Calculated properties

* monoclinic GeCSe₄ (Cc): DFT (PBE) harmonic mean of the directional hole effective masses 1.014 m0
* tetragonal BaSrHf₂O₆ (P4/mmm), +1.2% shear deformation between [110] and [001]: r2SCAN meta-GGA (remark: doubtful) harmonic mean of the directional hole effective masses 1.258 m0
* tetragonal KLiH₂S₂ (P4̄m2), at 16 gigapascals: r2SCAN meta-GGA harmonic mean of the directional hole effective masses 0.888 m0
* orthorhombic Cs₂HgS₂ (Pbam): DFT-LDA (remark: doubtful) harmonic mean of the directional hole effective masses 3.457 m0